DFT results

| formula | symmetry | case | theory | surface energy per unit area [J/m^2] |
|---|---|---|---|---|
| Ga2Te | #138 | (111) surface plane | r2SCAN | 0.5 |